First-principles data

At the r2SCAN+rVV10 level, Cl1 Cu1 [I4/m] shows a calculated electronic band gap of 2.3 eV. In the lab, Cl1 Cu1 (F-43m) shows a band gap of 3.4 eV (direct). According to QSGW, famatinite-type In<sub>0.25</sub>Ga<sub>0.75</sub>P has a calculated electronic band gap of 2.6 eV. According to hybrid DFT (HSE06), ordered In<sub>0.5</sub>Al<sub>0.5</sub>Sb [R3m] has a calculated electronic band gap of 1.2 eV. At the r2SCAN+D4 level, O4 Sb1 Ta1 [C2/c] shows a calculated electronic band gap of 2.9 eV. Experiment gives O4 Sb1 Ta1 (phase not stated) a band gap of 3.7 eV (powder). At the DD-r2SCANH with spin-orbit coupling level, Cd2 I1 Sb1 [Pna2<sub>1</sub>] shows a calculated electronic band gap of 1.7 eV. At the DFT (r2SCAN) level, Al4 Lu1 Ni1 [Cmcm] shows a calculated electronic band gap of 0.0 eV. According to hybrid DFT (HSE06), As2 Ba3 H1 Rb1 [Imm2] has a calculated electronic band gap of 1.1 eV. At the r2SCAN+rVV10 level, CsZnP [P4/nmm] shows a calculated electronic band gap of 0.3 eV. At the DFT (r2SCAN) level, In1 Pb2 Tl1 [R-3m] shows a calculated electronic band gap of 0.0 eV. At the DD-r2SCANH with spin-orbit coupling level, KLiTe [P4/nmm] shows a calculated electronic band gap of 4.1 eV. According to hybrid DFT (HSE06), B1 Ba1 H1 O3 [P2<sub>1</sub>/c] has a calculated electronic band gap of 6.4 eV. At the r2SCAN+rVV10 level, B2 F7 Na1 [Cmcm] shows a calculated electronic band gap of 9.1 eV. According to DFT (r2SCAN), Sm3Er3Tl2 [Im-3m] (remark: 4f levels left out) has a calculated electronic band gap of 0.0 eV. At the hybrid DFT (HSE06) level, B2 Ba1 O5 Zn1 [C2] shows a calculated electronic band gap of 5.5 eV. According to hybrid DFT (HSE06), O2 Se1 Zn3 [Cmc2<sub>1</sub>] has a calculated electronic band gap of 2.1 eV. At the DFT (r2SCAN) level, Au1 Cu1 H6 Na2 [I4/mmm] shows a calculated electronic band gap of 0.0 eV.